Calculated properties

Within LAK on r²SCAN geometries, an O atom (neighbours Ga at 1.81 Å (which has 5 O), Ga at 1.89 Å (3 O), Ga at 2.09 Å (5 O); 3.28 Å from the defect) at an O vacancy holding one H (charge 0; as H on metal; the missing O was bonded to 3 Ga; nearest metals Ga at 1.9 Å, Ga at 1.9 Å, Ga at 2.0 Å, Ga at 3.1 Å and Ga at 3.6 Å) in a-InGaO (In:Ga = 1:5) (remark: a learned potential made the glass; this form is never the stable one in HSE06) is found to have a s-orbital spin population in the atom's PAW sphere of 0.003 electrons and a p contribution to the atom's net spin in its projector augmented-wave (PAW) sphere of 0.048 electrons. A Ga atom (neighbours O at 1.88, 1.91, 1.96 and 2.04 Å; H at 1.71 Å; nearest metal Ga at 2.89 Å; 1.71 Å from the defect) at an O vacancy holding one H (charge 0; as H on metal; the missing O was bonded to 3 Ga; nearest metals Ga at 1.7 Å, Ga at 1.9 Å, Ga at 2.1 Å, Ga at 3.4 Å and Ga at 3.5 Å) in amorphous Ga-Zn oxide (Ga:Zn = 5:1) was studied in r2SCAN meta-GGA (remark: a learned potential made the glass; it may ionize in a larger cell; this form is never the stable one in HSE06), where its s-orbital spin population in the atom's PAW sphere equals 0.038 electrons, its p contribution to the atom's net spin in its projector augmented-wave (PAW) sphere equals 0.047 electrons and its local d spin magnetization in the PAW sphere equals 0.011 electrons. Within LAK on r²SCAN geometries, an O atom (neighbours Ga at 1.81 Å (which has 3 O), Zn at 1.87 Å (4 O), Zn at 1.91 Å (4 O); 2.89 Å from the defect) at an O vacancy (charge +1; the missing O was bonded to 2 Ga and 2 Zn; nearest metals Ga at 1.8 Å, Zn at 2.2 Å, Zn at 2.4 Å, Ga at 3.0 Å and Zn at 3.1 Å) in a-In–Ga–Zn–O with cation ratio In:Ga:Zn = 1:3:6 (remark: a learned potential made the glass; it may ionize in a larger cell; this form is never the stable one in HSE06) is found to have a s-orbital spin population in the atom's PAW sphere of 0.008 electrons and a p contribution to the atom's net spin in its projector augmented-wave (PAW) sphere of 0.044 electrons. Within HSE06 on r²SCAN geometries, an In atom (neighbours O at 2.07, 2.17, 2.20, 2.24 and 2.32 Å; nearest metal Ga at 3.09 Å; 2.11 Å from the defect) at an O vacancy (charge +1; the missing O was bonded to 2 In and 2 Ga; nearest metals Ga at 1.9 Å, In at 2.1 Å, Ga at 2.5 Å, In at 2.6 Å and Ga at 3.4 Å) in InGaZnO4 (amorphous, low density, 5.53 g/cm³) (remark: a learned potential made the glass; this form is never the stable one in HSE06) is found to have a s-orbital spin population in the atom's PAW sphere of 0.038 electrons, a p contribution to the atom's net spin in its projector augmented-wave (PAW) sphere of 0.027 electrons and a local d spin magnetization in the PAW sphere of 0.012 electrons. An In atom (neighbours O at 2.16, 2.29, 2.32, 2.39 and 2.52 Å; nearest metal Ga at 3.06 Å; 2.62 Å from the defect) with the most spin in its sphere at an O vacancy (charge +1; the missing O was bonded to 1 In, 1 Ga and 1 Zn; nearest metals Ga at 1.9 Å, Zn at 2.0 Å, In at 2.6 Å, In at 3.1 Å and Ga at 3.4 Å) in a-In–Ga–Zn–O with cation ratio In:Ga:Zn = 1:2:1 was studied in r2SCAN meta-GGA (remark: a learned potential made the glass; this form is never the stable one in HSE06), where its s-orbital spin population in the atom's PAW sphere equals 0.217 electrons, its p contribution to the atom's net spin in its projector augmented-wave (PAW) sphere equals 0.065 electrons and its local d spin magnetization in the PAW sphere equals 0.000 electrons. An In atom (neighbours O at 2.08, 2.10, 2.17, 2.18 and 2.29 Å; nearest metal In at 3.20 Å; 2.25 Å from the defect) at an O vacancy (charge +1; the missing O was bonded to 3 In and 1 Ga; nearest metals Ga at 1.8 Å, In at 2.3 Å, In at 2.6 Å, In at 2.7 Å and In at 3.7 Å) in a-In–Ga–Zn–O with cation ratio In:Ga:Zn = 3:2:1 was studied in LAK on r²SCAN geometries (remark: a learned potential made the glass; this form is never the stable one in HSE06), where its s-orbital spin population in the atom's PAW sphere equals 0.018 electrons, its p contribution to the atom's net spin in its projector augmented-wave (PAW) sphere equals 0.013 electrons and its local d spin magnetization in the PAW sphere equals 0.006 electrons. Within LAK on r²SCAN geometries, a Zn atom (neighbours O at 1.95, 1.98, 2.03 and 2.13 Å; nearest metal Zn at 2.87 Å; 3.05 Å from the defect) at an O vacancy (charge +1; the missing O was bonded to 4 Zn; nearest metals Zn at 1.8 Å, Zn at 2.3 Å, Zn at 2.5 Å, Zn at 2.7 Å and Zn at 3.1 Å) in a-GaZnO (Ga:Zn = 1:5) (remark: a learned potential made the glass; it may ionize in a larger cell; this form is never the stable one in HSE06) is found to have a s-orbital spin population in the atom's PAW sphere of 0.005 electrons, a p contribution to the atom's net spin in its projector augmented-wave (PAW) sphere of 0.004 electrons and a local d spin magnetization in the PAW sphere of 0.005 electrons. Within HSE06 on r²SCAN geometries, an In atom (neighbours O at 2.05, 2.10, 2.15, 2.18 and 2.26 Å; nearest metal Zn at 3.06 Å; 5.45 Å from the defect) at an O vacancy (charge +1; the missing O was bonded to 3 Zn; nearest metals Zn at 1.9 Å, Zn at 1.9 Å, Zn at 2.5 Å, Zn at 3.0 Å and Zn at 3.0 Å) in a-In–Ga–Zn–O with cation ratio In:Ga:Zn = 1:1:4 (remark: a learned potential made the glass; it may ionize in a larger cell; this form is never the stable one in HSE06) is found to have a s-orbital spin population in the atom's PAW sphere of 0.005 electrons, a p contribution to the atom's net spin in its projector augmented-wave (PAW) sphere of 0.002 electrons and a local d spin magnetization in the PAW sphere of 0.000 electrons.